DFT results

r2SCAN+rVV10 gives germanium atom replacing selenium in a free-standing InSe monolayer (remark: such values missed their lab check) an acceptor level (0/-) above Ev of 1.50 eV, an acceptor level (0/-) below Ec of 0.57 eV, a vacuum-referenced (0/-1) charge transition level of -4.76 eV, a double acceptor level (-/2-) above Ev of 2.34 eV, a double acceptor level (-/2-) below Ec of -0.26 eV and a vacuum-referenced (-1/-2) charge transition level of -3.93 eV.
DD-RSH-CAM predicts that interstitial Cl in monoclinic As2Se3 (P21/c) (remark: a lower state may be missing; this method missed its lab check) has a transition level (+/-) above Ev of 0.91 eV and a transition level (+/-) below Ec of 1.28 eV.
hybrid DFT (HSE06) predicts that an As-for-N substitution in beta-trisilicon tetranitride (P63/m, hexagonal) (on the N site with 3 Si neighbours at a mean 1.74 Å, net spin 1 μB at charge +1 and 0 μB at charge 0, in a metastable form at charge +1) (remark: one charge is never the lowest (negative U)) has a donor level (+/0) above Ev of 0.88 eV and a donor level (+/0) below Ec of 4.89 eV.
r2SCAN+rVV10 + spin-orbit coupling gives a same-plane selenium divacancy in freestanding single-layer SnSe with the puckered structure (remark: one charge is never the lowest in HSE06 (negative U); an unsure charge correction; such values missed their lab check) a double acceptor level (-/2-) above Ev of 0.95 eV, a double acceptor level (-/2-) below Ec of 0.35 eV and a vacuum-referenced (-1/-2) charge transition level of -3.69 eV.
hybrid DFT (HSE06) gives Mo on La's site in hexagonal La2O3 (P-3m1) (remark: less sure for a partly filled d or f shell; r2SCAN misplaces the host's 4f levels; the host's gap may be too narrow) a double acceptor level (-/2-) above Ev of 4.32 eV and a double acceptor level (-/2-) below Ec of 0.95 eV.
G0W0 from r2SCAN + r2SCAN relaxation energies predicts that a Ta-for-C substitution in 4H-carborundum (on the 2a site with 4 Si neighbours at a mean 1.89 Å) (remark: spin-orbit coupling matters here, and is left out; less sure for a partly filled d or f shell; an unsure finite-size correction; the host's gap may be too narrow; not converged with the cell's size; not checked against measurements) has a triple donor level (3+/2+) above Ev of 0.47 eV.
DD-r2SCAN gives a C interstitial defect in monoclinic hafnium dioxide (P21/c, monoclinic) (net spin 1 μB at charge -1 and 0 μB at charge -2, in a metastable form at charge -1) (remark: one charge is never the lowest (negative U)) a double acceptor level (-/2-) above Ev of 3.90 eV and a double acceptor level (-/2-) below Ec of 2.68 eV.
DD-RSH-CAM predicts that Bi on Ga's site in CuAu-ordered GaAlAs2 (P-4m2) (an ordered alloy) (remark: spin-orbit coupling matters here, and is left out) has a double donor level (2+/+) above Ev of 0.48 eV, a double donor level (2+/+) below Ec of 1.55 eV, a donor level (+/0) above Ev of 0.95 eV and a donor level (+/0) below Ec of 1.08 eV.